Formula & System & Method & Remark & Result \\
\hline
solid Li2(diglyme)(hfac)2(H2O) & molecular crystal, SG P-1, 2 f.u./primitive cell, disordered structure treated as ordered & PBE0-D4//rev-vdW-DF2 & the same calculation in rev-vdW-DF2 missed its lab check on differences between like compounds; melting and decomposition are ignored; this method overstates metal-organics' vapor pressures, on average over tenfold; a very soft mode may overstate the entropy and pressure & log10 vapour pressure (Pa) at 25 °C -4.1; log10 vapour pressure (Pa) at 150 °C 3.3; log10 vapour pressure (Pa) at 200 °C 5.1; log10 vapour pressure (Pa) at 250 °C 6.6; sublimation temperature T$_{sub}$ at a vapour pressure of 1 mmHg 397 K \\
solid In2(C5H10N)2(Me)4 (C5H10N has SMILES [NH-]C1CCCC1) & molecular crystal, space group P21, hypothetical packing copied from the Al analogue & r²SCAN+rVV10//rev-vdW-DF2 & the same calculation in rev-vdW-DF2 missed its lab check on differences between like compounds; melting and decomposition are ignored; the real compound may be bridged, and far less volatile & log10 vapour pressure (Pa) at 25 °C -3.4; log10 vapour pressure (Pa) at 50 °C -1.7; log10 vapour pressure (Pa) at 100 °C 1.1; log10 vapour pressure (Pa) at 150 °C 3.2; sublimation temperature T$_{sub}$ at a vapour pressure of 1 mmHg 396 K \\
solid Hg(SiMe3)2 & molecular crystal, space group Ccce, 4 formula units per primitive cell & r²SCAN+rVV10//rev-vdW-DF2 & the same calculation in rev-vdW-DF2 missed its lab check on differences between like compounds; melting and decomposition are ignored; a very soft mode may overstate the entropy and pressure & log10 vapour pressure (Pa) at 25 °C -0.6; log10 vapour pressure (Pa) at 75 °C 1.7; log10 vapour pressure (Pa) at 125 °C 3.5; sublimation temperature T$_{sub}$ at a vapour pressure of 1 mmHg 358 K \\
solid In(tBu)3 & molecular crystal, space group P21/c, 4 formula units per primitive cell & r²SCAN-D4//rev-vdW-DF2 & the same calculation in rev-vdW-DF2 missed its lab check on differences between like compounds; melting and decomposition are ignored; this method overstates metal-organics' vapor pressures, on average over tenfold; a very soft mode may overstate the entropy and pressure & log10 vapour pressure (Pa) at 0 °C 1.3; log10 vapour pressure (Pa) at 25 °C 2.6; log10 vapour pressure (Pa) at 50 °C 3.7; log10 vapour pressure (Pa) at 100 °C 5.5; sublimation temperature T$_{sub}$ at a vapour pressure of 1 mmHg 289 K \\